Simulation summary

An In atom (with a share of the trapped electrons; neighbours O at 2.09, 2.20, 2.21 and 2.30 Å; nearest metal In at 2.90 Å; 2.8 Å from the defect) at an O vacancy holding one H (charge -1; as H on metal; the missing O was bonded to 3 In and 1 Zn; nearest metals Zn at 1.9 Å, In at 2.2 Å, In at 2.2 Å, In at 2.8 Å and Zn at 3.5 Å) in a-InGaZnO (In:Ga:Zn = 2:1:1) was studied in r2SCAN meta-GGA (remark: a learned potential made the glass; it may ionize in a larger cell; metals trap two of the electrons, and in HSE06 such forms are almost never as stable as charge +1), where its gain of s electrons in the atom's sphere (relative to the same atom without the defect) equals 0.10.
The etch reaction GaF3(s) + CH4(g) → GaF2(CH3)(g) + HF(g) of GaF₃ in its bulk form in R-3c was studied in rev-vdW-DF2//r2SCAN+rVV10 (remark: only r2SCAN+rVV10 has a lab check's verdict), where its overall reaction energy per atom removed equals 2.68 eV.
Within RPBE//r2SCAN+rVV10, HCl-adsorbed hydroxylated β-Ga₂O₃(010) (1.5 HCl/nm² on a surface with 5.8 terminal and 5.8 bridging OH/nm²) (1.37 nm² cell) is found to have a shift of the vacuum level from the unmodified surface (against the potential deep in the slab) of 0.13 eV.
Sn at the Al position in 2H-AlN (net spin 0 μB at charge +1 and 1 μB at charge 0) was studied in HISS (remark: one charge is never the lowest (negative U); such values missed their lab check), where its vertical emission energy if radiative (electron capture at charge +1) equals 0.21 eV, its vertical photoionization energy (electron release from charge 0) equals 2.59 eV, its vertical emission energy if radiative (hole capture at charge 0) equals 4.03 eV and its vertical photoionization energy (hole release from charge +1) equals 6.41 eV.
gaseous ZnH(SiMe3) (name: hydrido(trimethylsilyl)zinc) was studied in ωB97X-D3(BJ), where its zero-point energy equals 3.213 eV.
Within a collision-limit estimate on CCSD(T)//PBE0-D3(BJ), the gas-phase reaction AgCl → Ag + Cl (remark: not checked against measurements) is found to have a log10 of an upper bound on the high-pressure rate constant in s⁻¹ (200 °C) of -18.8, a log10 of an upper bound on the high-pressure rate constant in s⁻¹ (300 °C) of -13.0 and a log10 of an upper bound on the high-pressure rate constant in s⁻¹ (400 °C) of -8.9.
Within PBE0-D3(BJ) on r2SCAN+rVV10 geometries, the reaction B-C + NH3 → B-NH2 + H-C of one molecule with one B-C bond in amorphous SiBCN with 8% H (modelled as Si28B24N54C8H10) (at one 1.55 Å bond picked as typical, with the attacked B bonded to 2 N and 1 C, and the leaving C to 2 B and 2 Si at angles of 99°, 111° and 118° to the bond) (remark: barely checked against measurements; the glass is a bond-switching model; other bonds change too; this glass's gap and easiest reactions may be those of defects; probably about 0.2 eV too low, to judge by coupled cluster on molecules; includes the molecule's move from another atom, where it may react more easily) is found to have an activation barrier (from the molecule's lowest state beside the bond) of 2.95 eV.
A loss peak (mostly the O-H stretch of OH bonded to Si) in the infrared difference spectrum (after less before, reacting groups only, field normal to the surface, 20 cm-1 line width) of the step O-H* + MoO2Cl2 → O-MoO2Cl* + HCl on dimerized Si(100)-(2×1) slab with one Si–OH and one Si–H bond per dimer (all Si–OH on the same side of the row) (1.2 nm² cell) was studied in r2SCAN+rVV10 (remark: not checked against measurements; this method's intensities are noisy on Si and Ge, and weak ones by twofold or more; the product may have lower forms), where its infrared intensity lost (per cell, as that of one line of the same height) equals 14 km/mol.
the gas-phase reaction SiH3Et → SiH4 + C2H4 was studied in PBE0-D3(BJ), where its magnitude of the transition state's imaginary frequency equals 1045 cm-1, its C-H distance in the transition state (breaking bond) equals 1.612 Å, its Si-C distance in the transition state (breaking bond) equals 2.192 Å and its Si-H distance in the transition state (forming bond) equals 1.603 Å.
Within harmonic transition-state theory on RPBE//rev-vdW-DF2, the reaction IrCl(CO)3* + O* → IrCl(CO)2* + CO2* on Ir(111) (remark: the saddle is only one stage's, and another may be higher; DFT didn't follow the whole path) is found to have a log10 of the forward rate constant in s⁻¹ (200 °C, per site at unit coverages) of -0.7, a log10 of the forward rate constant in s⁻¹ (300 °C, per site at unit coverages) of 1.7, a log10 of the forward rate constant in s⁻¹ (400 °C, per site at unit coverages) of 3.3 and a log10 of the backward rate constant in s⁻¹ (300 °C, per site at unit coverages) of -4.0.
Within HSE06 hybrid DFT, Cd on a lattice site in diamond-cubic Ge in Fd-3m, #227 is found to have a distance from the Cd atom to its nearest neighbour, Ge (charge 0) of 2.49 Å, a displacement of the Cd atom from the lattice site (charge 0) of 0.02 Å, a distance from the Cd atom to its nearest neighbour, Ge (charge -1) of 2.49 Å and a displacement of the Cd atom from the lattice site (charge -1) of 0.01 Å.
the gas-phase reaction Zr(iPr)(OMe)3 → Zr(OMe)3 + iPr was studied in CCSD(T)//PBE0-D3(BJ) (remark: not checked against measurements), where its bond dissociation enthalpy at 298 K equals 262.1 kJ/mol.